r2SCAN meta-GGA gives Pd2In2Al (space group P-3m1) a shear modulus of 51.1 GPa, a Young's modulus of 134 GPa, a Poisson ratio of 0.31, a density of 8.46 g/cm³, a hydrostatic bulk modulus of 117 GPa and a universal anisotropy index of 0.28.

r2SCAN+rVV10 gives Ca2GaGeP (space group #11) a shear modulus of 26.5 GPa, a Young's modulus of 66.2 GPa, a Poisson ratio of 0.25, a density of 3.42 g/cm³, a hydrostatic bulk modulus of 41.3 GPa and a universal anisotropy index of 0.78.

r2SCAN+rVV10 predicts that Sr2Pt2Sb (space group #71) has a shear modulus of 37.8 GPa, a Young's modulus of 98.3 GPa, a Poisson ratio of 0.30, a density of 9.33 g/cm³, a hydrostatic bulk modulus of 80.8 GPa and a universal anisotropy index of 0.51.

r2SCAN meta-GGA predicts that Ba2Sr3Al5Ge (space group #187) has a shear modulus of 22.2 GPa, a Young's modulus of 55.4 GPa, a Poisson ratio of 0.25, a density of 3.84 g/cm³, a hydrostatic bulk modulus of 36.5 GPa and a universal anisotropy index of 0.03.

r2SCAN meta-GGA predicts that Na3SbO3 (space group #217) has a shear modulus of 32.8 GPa, a Young's modulus of 79.4 GPa, a Poisson ratio of 0.21, a density of 3.74 g/cm³, a hydrostatic bulk modulus of 45.7 GPa and a universal anisotropy index of 0.00.

r2SCAN meta-GGA gives Ir4Al (space group #87) a shear modulus of 153 GPa, a Young's modulus of 394 GPa, a Poisson ratio of 0.29, a density of 18.8 g/cm³, a hydrostatic bulk modulus of 310 GPa and a universal anisotropy index of 0.48.

r2SCAN meta-GGA gives Cu4InSn (space group F-43m) a shear modulus of 41.2 GPa, a Young's modulus of 110 GPa, a Poisson ratio of 0.34, a density of 9.02 g/cm³, a hydrostatic bulk modulus of 113 GPa and a universal anisotropy index of 0.62.

r2SCAN meta-GGA predicts that SrCuAs2O7 (space group #14) has a shear modulus of 33.1 GPa, a Young's modulus of 84.6 GPa, a Poisson ratio of 0.28, a density of 4.60 g/cm³, a hydrostatic bulk modulus of 62.8 GPa and a universal anisotropy index of 0.59.